Calculated properties

[PBEsol] Si: silicon with 2 N, 1 Si and 1 H added, in charge state +1, structure 419e4c: energy difference ΔE with respect to the starting configuration = -1.29 eV